DFT results

Formula & Case & Theory & Remark & Result \\
\hline
a-InGaZnO (In:Ga:Zn = 2:1:2) & O atom (bonded to 2 In and 2 Zn; 3.01 Å from the defect) at interstitial H (charge -1; as H on metal; nearest metals Zn at 1.6 Å, In at 2.0 Å, Zn at 2.8 Å, Zn at 3.5 Å and Zn at 3.6 Å) & r²SCAN & such values missed their lab check; a learned potential made the glass; usually not the lowest form at this charge & nuclear quadrupole coupling constant C_Q of ¹⁷O 2.97 MHz; quadrupolar asymmetry parameter η$_{Q}$ 0.47 \\
CH3NCH adsorbed on Al-terminated γ-TiAl(110) & - & rev-vdW-DF2 & - & shortest C–Al bond length between adsorbate and surface 2.03 angstrom; shortest C–Ti bond length between adsorbate and surface 2.17 angstrom; shortest H–Ti bond length between adsorbate and surface 1.95 angstrom; shortest N–Al bond length between adsorbate and surface 1.93 angstrom; shortest N–Ti bond length between adsorbate and surface 2.29 angstrom; maximum C–H bond distance in the adsorbate 1.17 angstrom \\
gas-phase reaction As(NHMe)3 → As(NHMe)2 + NHMe & - & CCSD(T)//PBE0-D3(BJ) & not checked against measurements & bond dissociation enthalpy at 298 K 273.9 kJ mol⁻¹ \\
gas-phase reaction Zr(NMe2) → Zr + NMe2 & - & a collision-limit estimate on ωB97M(2)//PBE0-D3(BJ) & not checked against measurements; a ground state's spin is unsure; spin-orbit coupling is treated only roughly & log10 of the upper limit to the high-pressure-limit rate constant (s⁻¹) at 200 °C -20.7; log10 of the upper limit to the high-pressure-limit rate constant (s⁻¹) at 300 °C -14.1; log10 of the upper limit to the high-pressure-limit rate constant (s⁻¹) at 400 °C -9.5 \\